Computed values

PbHgS2 (space group P-6m2) / rev-vdW-DF2 / calculated energy band gap 0.0 eV
Na2MnCoAs2 (space group P-4m2), +1.6% biaxial strain in the (110) plane, other dimensions held / DFT-PBEsol (remark: doubtful) / calculated energy band gap 0.0 eV
Zr2W3N5 (space group R-3m) / DFT-PBE / calculated energy band gap 0.0 eV
2H-copper(I) aluminate (space group P63/mmc), uniaxial strain ∥ [0001]: -3% / hybrid DFT (HSE06) / calculated energy band gap 3.8 eV
ZnMgSi2N4 (space group Pc), (001)-plane biaxial strain: +2%, cell clamped out of plane / DFT-PBE / calculated energy band gap 3.1 eV
Pb4S3Se (space group I4/mmm) / DFT-PBEsol (remark: doubtful: the gap is so narrow that the bands may be crossed or inverted) / calculated energy band gap 0.1 eV
Na4TeO5 (space group P-1), at a pressure of 12 GPa / HSE06@PBE / calculated energy band gap 4.3 eV
In8GeSiO16 (space group P-1), at a pressure of 6 GPa / TPSS / calculated energy band gap 1.4 eV
ordered Ge0.75Si0.25 (space group P3m1), uniaxial strain ∥ [1-100]: +2.4% / DFT-PBEsol / calculated energy band gap 0.0 eV
GaN5O14 (space group I-4), +1.5% (001) biaxial strain / HSE06@PBE / calculated energy band gap 3.9 eV
Hf3Si3N8 (space group R3) / vdW-DF-cx / calculated energy band gap 2.7 eV
bixbyite aluminium oxide (space group Ia-3) / AM05 / calculated energy band gap 5.1 eV; vs experimental value: Al2O3 (phase not stated): band gap = 8.9 eV